{"formula": "Pd₃Ni₂Te₅Se₅", "sg": "Pca2₁", "xc": "r2SCAN+rVV10", "maximum local magnetic moment [μB]": 0.81, "μ_0M_s [T]": 0.00, "magnitude of the spin polarisation P at the Fermi energy [%]": 0.00, "energetic preference for ferromagnetism over the lowest-lying alternative ordering [meV per magnetic atom]": -37}
{"formula": "potassium lithium gadolinium fluoride (KLiGdF₅)", "sg": "P2₁/c", "xc": "r2SCAN", "remark": "the magnetic order is undecided", "maximum local magnetic moment [μB]": 6.86, "μ_0M_s [T]": 0.73, "energetic preference for ferromagnetism over the lowest-lying alternative ordering [meV per magnetic atom]": 0.0}
{"formula": "Co₈ZnAl₇ intermetallic", "sg": "Pm3̄m", "xc": "r2SCAN", "maximum local magnetic moment [μB]": 0.60, "μ_0M_s [T]": 0.00, "magnitude of the spin polarisation P at the Fermi energy [%]": 0.00, "energetic preference for ferromagnetism over the lowest-lying alternative ordering [meV per magnetic atom]": -8}
{"formula": "MnBi₂₆LaSe₁₈S₃", "sg": "R3", "xc": "r2SCAN+rVV10", "remark": "the magnetic order is undecided", "maximum local magnetic moment [μB]": 4.43, "μ_0M_s [T]": 0.04, "magnitude of the spin polarisation P at the Fermi energy [%]": 5, "energetic preference for ferromagnetism over the lowest-lying alternative ordering [meV per magnetic atom]": 1}
{"formula": "yttrium cobalt boride (Y₃Co₁₃B₂)", "sg": "P6/mmm", "xc": "r2SCAN", "maximum local magnetic moment [μB]": 1.92, "μ_0M_s [T]": 0.88, "magnitude of the spin polarisation P at the Fermi energy [%]": 67, "energetic preference for ferromagnetism over the lowest-lying alternative ordering [meV per magnetic atom]": 4}
{"formula": "AlNi₁₅TlSi₇O₃₂", "sg": "Cm", "xc": "B3LYP", "remark": "the magnetic order is undecided", "maximum local magnetic moment [μB]": 1.69, "μ_0M_s [T]": 0.04, "energetic preference for ferromagnetism over the lowest-lying alternative ordering [meV per magnetic atom]": -2}
{"formula": "W₆Cu₆BiBa₁₁O₃₆", "sg": "P1", "xc": "r2SCAN+U", "maximum local magnetic moment [μB]": 0.74, "μ_0M_s [T]": 0.01, "energetic preference for ferromagnetism over the lowest-lying alternative ordering [meV per magnetic atom]": -5}
{"formula": "manganese mononitride (MnN)", "sg": "R3̄c", "xc": "r2SCAN", "maximum local magnetic moment [μB]": 2.78, "μ_0M_s [T]": 0.00, "magnitude of the spin polarisation P at the Fermi energy [%]": 0.00, "energetic preference for ferromagnetism over the lowest-lying alternative ordering [meV per magnetic atom]": -236, "experiment": "MnN (θ, tetragonally distorted rocksalt, I4/mmm): ordered moment = 3.3 μB (for Mn, 298 K, neutron powder diffraction)"}
{"formula": "scandium platinum germanide (Sc₁₆Pt₇Ge₈)", "sg": "Pm", "xc": "r2SCAN", "remark": "the magnetic order is undecided", "maximum local magnetic moment [μB]": 0.17, "magnitude of the spin polarisation P at the Fermi energy [%]": 17, "energetic preference for ferromagnetism over the lowest-lying alternative ordering [meV per magnetic atom]": 0.0}
{"formula": "CdCuGeO₄", "sg": "Imma", "xc": "HSE06", "remark": "the magnetic order is undecided", "maximum local magnetic moment [μB]": 0.75, "μ_0M_s [T]": 0.15, "energetic preference for ferromagnetism over the lowest-lying alternative ordering [meV per magnetic atom]": 0.0}
{"formula": "Pt₂NiGa intermetallic", "sg": "I4/mmm", "xc": "r2SCAN", "remark": "the magnetic order is undecided", "maximum local magnetic moment [μB]": 0.87, "μ_0M_s [T]": 0.00, "magnitude of the spin polarisation P at the Fermi energy [%]": 0.00, "energetic preference for ferromagnetism over the lowest-lying alternative ordering [meV per magnetic atom]": -1}
{"formula": "AlMnCd₃Ag₅Ge₂Te₆Se₆", "sg": "P1", "xc": "r2SCAN+rVV10", "remark": "the magnetic order is undecided", "maximum local magnetic moment [μB]": 4.26, "μ_0M_s [T]": 0.09, "energetic preference for ferromagnetism over the lowest-lying alternative ordering [meV per magnetic atom]": -6}